Calculated properties

| formula | space group | case | functional | result |
|---|---|---|---|---|
| ordered Hf0.25Ti0.75Ge | Pmmm | neutral missing Ti atom (VTi) (next to 8 Ge and 4 Ti), 32-atom simulation cell | PBEsol | N(E) within ~0.4 eV of EF 0.650 states/eV per atom |
| Pb3SnSe4(100) surface | I4/mmm | 12.1 Å thin film | r²SCAN | E_vac − E_CBM 3.25 eV |
| WReSe4 | - | two-dimensional (2D) nanosheet | LDA | vacuum work function 4.47 eV |
| La4Cd2Zn2SbP3O4 | Fmm2 | - | PBEsol | formation energy from the elements -1.83 eV per atom |